Simulation summary

ωB97M-V//r²SCAN+rVV10 run on α-AlF3(01-12) at its fivefold site, reaction Al* + 3 F* + 3 CH4(g) → Al vacancy + Al(CH3)3(g) + 3 HF(g) at a top Al atom (originally bonded to 5 F), 1.92 nm² cell (remark: r2SCAN+rVV10 missed its lab check on which materials etch) finished: net reaction energy per atom removed = 11.25 eV
RPBE//r²SCAN+rVV10 run on non-crystalline Al2O3 with 7.2 F atoms per square nanometre, reaction Al* + 3 F* + 3 Zn(C2H5)2(g) → Al vacancy + Al(C2H5)3(g) + 3 ZnF(C2H5)(g) at a top Al atom (originally bonded to 2 O and 2 F), surface unit cell of 1.11 nm² (remark: r2SCAN+rVV10 missed its lab check on which materials etch; one patch of a glass that a learned potential made; the surface is metastable, as it has a lower form) finished: net reaction energy per atom removed = 3.90 eV
HSE06-D3(BJ)//r²SCAN+rVV10 run on non-crystalline HfO2 with 6.7 F atoms per square nanometre, reaction Hf* + 4 F* + 2 C2H6(g) → Hf vacancy + HfF2(C2H5)2(g) + 2 HF(g) at a top Hf atom (originally bonded to 5 F and 1 O), surface unit cell of 1.19 nm² (remark: r2SCAN+rVV10 missed its lab check on which materials etch; one patch of a glass that a learned potential made; the surface is metastable, as it has a lower form) finished: net reaction energy per atom removed = 8.60 eV
RPBE//r²SCAN+rVV10 run on bulk HfF4 (space group C2/c), etch reaction HfF4(s) + 4 HNMe2(g) → Hf(NMe2)4(g) + 4 HF(g) (remark: only r2SCAN+rVV10 has a lab check's verdict) finished: net reaction energy per atom removed = 5.70 eV
ωB97M-V//r²SCAN+rVV10 run on ZrF4 (bulk) (space group C2/c), etch reaction ZrF4(s) + NH3(g) → ZrF4(NH3)(g) (remark: only r2SCAN+rVV10 has a lab check's verdict) finished: net reaction energy per atom removed = 1.57 eV